{"compound": "(001)-oriented polar orthorhombic Hf0.5Zr0.5O2 (space group Pca2_1) between short-circuited titanium-terminated TiN(111) electrodes", "system": "8 cation planes thick, ordered alloy, rock-salt TiN strained to fit the film, abrupt single-domain model, polarization counted from cubic fluorite, polarized from bottom to top, with one added H atom between cation planes 1 and 2 from the bottom, one per 79 Å², neutral cell", "method": "spin-polarized r²SCAN+rVV10 on geometries relaxed without spin", "remark": "not checked against measurements; the defect may be spread over several sites; the film became distorted at an interface", "formation energy of the added H, relative to H2 at 0 K, uncorrected [eV]": 0.17}
{"compound": "ferroelectric Pca2_1 Hf0.5Zr0.5O2(001) film sandwiched between Mo(110) electrodes under short-circuit conditions", "system": "8 cation planes thick, ordered alloy, bcc Mo strained to fit the film, abrupt single-domain model, polarization counted from cubic fluorite, polarized from bottom to top, with one added H atom in the top electrode, one per 79 Å², neutral cell", "method": "RPBE on r²SCAN+rVV10 geometries", "remark": "not checked against measurements", "formation energy of the added H, relative to H2 at 0 K, uncorrected [eV]": 0.70}